Simulation summary

HSE06 run on oxygen vacancy in TaN(001)/a-Al2O3/TaN(001) stack (+4.8 O/nm²), 2.0 Å from the outermost electrode layer at interface 1, site with 2 Al + 1 Ta nearest neighbours, areal density 8.0×10¹³ cm⁻² (remark: one site in one model; includes another atom's leaving its site; includes a wider rearrangement of the stack; not checked against measurements) finished: defect formation energy for electrons exchanged with the electrode Fermi level, with respect to O2 molecules = 4.93 eV, scavenging energy for moving this site's O to an interstitial site inside the electrode (negative = favourable) = 4.45 eV, energy to move O from this site to the nearer interface (negative if favorable) = 2.56 eV
LAK run on interstitial boron in a stack of amorphous Al2O3 sandwiched between Mo(110) electrodes, 1.6 Å from the outermost atomic plane of the electrode at interface 1, 8.9×10¹³ cm⁻² (remark: one site in one model; includes a wider rearrangement of the stack; not checked against measurements) finished: formation energy at the electrode's Fermi level (against α-rhombohedral B) = 0.21 eV
LAK run on Si-substituted Hf site in an a-HfO2 layer stack contacted by Ti3AlC(001) electrodes, 3.2 Å from the electrode's outer plane at interface 1, in the amorphous HfO2, at a site bonded to 1 Al + 5 O, 7.2×10¹³ per cm² (remark: one site in one model; far spins add noise; not checked against measurements) finished: formation energy with the Fermi level aligned to that of the electrode, using Si and hcp Hf as reference states = 3.83 eV
LAK run on substitutional Si on the Hf site in the TiN(001)/m-HfO2(010)/TiN(001) MIM stack, O-rich by 3.7 per nm², in monoclinic HfO2, 3.6 Å from the outermost electrode layer at interface 1, site with 6 O nearest neighbours, areal density 9.4×10¹³ cm⁻² (remark: one site in one model; includes a wider rearrangement of the stack; not checked against measurements) finished: formation energy with the Fermi level aligned to that of the electrode, using Si and hcp Hf as reference states = 2.82 eV
HSE06 run on La_Hf in the W(110)/m-HfO2(010)/W(110) stack, in monoclinic HfO2, 10.5 Å from the outermost electrode layer at interface 1, site with 7 O nearest neighbours, areal density 9.4×10¹³ cm⁻² (remark: one site in one model; a hybrid's energy for a metal is a doubtful reference; not checked against measurements) finished: formation energy for an electron chemical potential equal to the electrode Fermi level, using double-hcp La and hcp Hf as elemental references = 1.20 eV
HSE06 run on N on O's site in a stack of monoclinic HfO2(001) between TaN(001) electrodes, 2.1 Å from the outermost electrode layer at interface 1, site with 2 Hf + 1 Ta nearest neighbours, areal density 7.5×10¹³ cm⁻² (remark: one site in one model; includes a wider rearrangement of the stack; not checked against measurements) finished: formation energy with the electron reservoir at the electrode Fermi level and N2 and O2 molecules as the atomic reservoirs = 2.40 eV
HSE06 run on C interstitial in a TiN(001)/monoclinic ZrO2(010)/TiN(001) stack containing 5.5 additional O per nm², 1.3 Å from the outermost atomic plane of the electrode at interface 1, 9.2×10¹³ cm⁻² (remark: one site in one model; not checked against measurements) finished: formation energy at the electrode's Fermi level (against graphite) = 2.15 eV
r²SCAN run on interstitial hydrogen in a stack of amorphous HfO2 sandwiched between Ru(0001) electrodes, 7.5 Å from the outer electrode plane, interface 1, amorphous HfO2 region, 10.5×10¹³ per cm² (remark: one site in one model; includes a wider rearrangement of the stack; only one void was searched; not checked against measurements) finished: defect formation energy for electrons exchanged with the electrode Fermi level, with respect to H2 molecules = -0.73 eV
PBEsol run on La on Hf's site in a stack of monoclinic HfO2(001) between TaC(001) electrodes, 2.6 Å from the outermost electrode layer at interface 1, site with 1 C + 5 O nearest neighbours, areal density 7.5×10¹³ cm⁻² (remark: one site in one model; includes another atom's leaving its site; not checked against measurements) finished: formation energy for an electron chemical potential equal to the electrode Fermi level, using double-hcp La and hcp Hf as elemental references = -0.25 eV
LAK run on H_O in orthorhombic Hf0.5Zr0.5O2 between TiN(111) electrodes with 5.6 extra O per nm², in o-Hf0.5Zr0.5O2, 8.0 Å from the electrode surface plane at interface 1, 2 Hf + 1 Zr site coordination, areal density 6.3×10¹³ cm⁻² (remark: one site in one model; the defect moves or rebonds away from this site; includes another atom's leaving its site; not checked against measurements) finished: formation energy with the electron reservoir at the electrode Fermi level and H2 and O2 molecules as the atomic reservoirs = 5.16 eV
r²SCAN run on an O vacancy in a stack of amorphous SiO2 between TiN(001) electrodes with 1.7 more O per nm², 5.8 Å from the electrode's outer plane at interface 1, in the amorphous SiO2, at a site bonded to 2 Si, 8.6×10¹³ per cm² (remark: one site in one model; not checked against measurements) finished: defect formation energy for electrons exchanged with the electrode Fermi level, with respect to O2 molecules = 5.73 eV, gettering energy of this site's O into the electrode on an inner N site, the N moving towards the interface or into it (negative if exothermic) = 3.85 eV, oxygen scavenging energy of this site, with the O filling an existing N vacancy of the electrode (negative = favorable) = 1.04 eV, energy to move O from this site to the nearer interface (negative if favorable) = 1.78 eV
PBEsol run on substitutional C at the O site in an amorphous SiO2 stack between Mo(110) electrodes with 1.8 extra O/nm², 1.4 Å from the outermost electrode layer at interface 1, site with 2 Mo + 1 Si nearest neighbours, areal density 8.9×10¹³ cm⁻² (remark: one site in one model; includes a wider rearrangement of the stack; not checked against measurements) finished: ΔE_f at the electrode Fermi energy (reference states: graphite, O2 molecule) = 3.67 eV
r²SCAN run on oxygen vacancy in Pt(111)/amorphous HfO2/Pt(111) capacitor stack, interface 2, a-HfO2 side, 5.2 Å from the electrode's surface plane, site bonded to 4 Hf, 9.9×10¹³ /cm² (remark: one site in one model; a lone defect's would differ; not checked against measurements) finished: defect formation energy for electrons exchanged with the electrode Fermi level, with respect to O2 molecules = 1.82 eV, scavenging energy for moving this site's O to an interstitial site inside the electrode (negative = favourable) = 2.84 eV, energy to move O from this site to the nearer interface (negative if favorable) = 0.27 eV
HSE06 run on Al on Si's site in a stack of amorphous SiO2 between W(110) electrodes with 1.8 more O per nm², interface 1, a-SiO2 side, 9.5 Å from the electrode's surface plane, site bonded to 4 O, 8.8×10¹³ /cm² (remark: one site in one model; a lone defect's would differ; a hybrid's energy for a metal is a doubtful reference; not checked against measurements) finished: formation energy at the electrode's Fermi level (against fcc Al and Si) = 0.29 eV
r²SCAN run on interstitial hydrogen in a stack of amorphous Al2O3 sandwiched between W(110) electrodes, 8.7 Å from the outer electrode plane, interface 1, amorphous Al2O3 region, 8.8×10¹³ per cm² (remark: one site in one model; a lone defect's would differ; only one void was searched; not checked against measurements) finished: defect formation energy for electrons exchanged with the electrode Fermi level, with respect to H2 molecules = 1.30 eV
r²SCAN run on H-for-O substitution in the TaN(001)/a-SiO2/TaN(001) stack (excess O: 4.0 nm⁻²), 2.6 Å from the outermost electrode layer at interface 1, site with 1 Si + 1 Ta nearest neighbours, areal density 8.0×10¹³ cm⁻² (remark: one site in one model; not checked against measurements) finished: formation energy with the electron reservoir at the electrode Fermi level and H2 and O2 molecules as the atomic reservoirs = 4.84 eV
PBEsol run on N on O's site in a stack of amorphous ZrO2 between Pt(111) electrodes, 1.0 Å from the electrode's outer plane at interface 1, at a site bonded to 1 Pt + 3 Zr, 9.9×10¹³ per cm² (remark: one site in one model; the defect moves or rebonds away from this site; includes a wider rearrangement of the stack; not checked against measurements) finished: formation energy with the electron reservoir at the electrode Fermi level and N2 and O2 molecules as the atomic reservoirs = 2.13 eV
r²SCAN run on N substituting for O in amorphous SiO2 sandwiched between Pt(111) electrodes, 1.3 Å from the outermost electrode layer at interface 1, site with 2 Pt + 1 Si nearest neighbours, areal density 9.9×10¹³ cm⁻² (remark: one site in one model; not checked against measurements) finished: formation energy with the electron reservoir at the electrode Fermi level and N2 and O2 molecules as the atomic reservoirs = 1.89 eV
r²SCAN run on V_O in the m-HfO2(010)/Mo(110) stack (two Mo(110) electrodes, O excess of 5.6 nm⁻²), in monoclinic HfO2, 9.8 Å from the outermost electrode layer at interface 1, site with 3 Hf nearest neighbours, areal density 9.4×10¹³ cm⁻² (remark: one site in one model; not checked against measurements) finished: defect formation energy for electrons exchanged with the electrode Fermi level, with respect to O2 molecules = 6.85 eV, scavenging energy for moving this site's O to an interstitial site inside the electrode (negative = favourable) = 6.00 eV, energy to move O from this site to the nearer interface (negative if favorable) = 2.95 eV
HSE06 run on a Ru vacancy in a stack of amorphous SiO2 between Ru(0001) electrodes with 1.1 more O per nm², 4.2 Å inside the electrode from interface 1, at a site bonded to 12 Ru, 10.5×10¹³ per cm² (remark: one site in one model; run without spin; a hybrid's energy for a metal is a doubtful reference; not checked against measurements) finished: formation energy at the electrode's Fermi level (against hcp Ru) = 3.02 eV